At the r2SCAN meta-GGA level, Sc2InN3 (space group Immm) shows an average electron effective mass of 0.45 m0.

At the DFT (PBE) level, ordered Ge0.25Si0.75O2 (space group P2/m) shows an average electron effective mass of 0.43 m0.

At the DFT (PBEsol) level, Mo3WS7Se (space group P3m1) ((0001) plane strained biaxially by +2%) (remark: doubtful: the gap is so narrow that the bands may be inverted) shows an average electron effective mass of 0.62 m0.

According to DFT (PBEsol), ScIn4GaN6 (space group C2/m) has an average electron effective mass of 0.10 m0.

At the DFT (PBEsol) level, Hf2SiGeO8 (space group Imm2) shows an average electron effective mass of 0.41 m0.

At the DFT-LDA level, Hf3SiO8 (space group Immm) ((100) plane strained biaxially by -2.25%) shows an average electron effective mass of 0.91 m0.

According to MS2, GaAlSbAs (space group R3m) has an average electron effective mass of 0.23 m0.

At the DFT (PBE) level, GaAl3Sb2As2 (space group Pmm2) shows an average electron effective mass of 0.09 m0.

According to DFT (PBEsol), GaInCu2O4 (space group P-3m1) (at a pressure of 3 GPa) has an average electron effective mass of 0.48 m0.

At the DFT (PBEsol) level, cubic lead titanium oxide (remark: doubtful) shows an average electron effective mass of 0.66 m0.

At the AM05 level, La5ScO9 (space group P3m1) shows an average electron effective mass of 1.76 m0.

According to DFT (PBE), GaAl2In3P3As3 (space group Cm) (uniaxial strain ∥ [001]: -3%, transverse dimensions constant) has an average electron effective mass of 0.07 m0.

According to DFT (PBE), PtCs2C2 (space group P-3m1) (remark: doubtful) has an average electron effective mass of 0.35 m0.

According to DFT-LDA, zinc blende Si0.5Ge0.5 (space group F-43m) (+2% uniaxial deformation along [111]) (remark: doubtful: the k-points may have missed a band edge, or a crossing of bands) has an average electron effective mass of 0.27 m0.

At the PW91 level, HfTiGe2O8 (space group Pm) (remark: doubtful) shows an average electron effective mass of 4.99 m0.

At the DFT (PBE) level, AlIn2Y2N5 (space group R-3m) shows an average electron effective mass of 0.38 m0.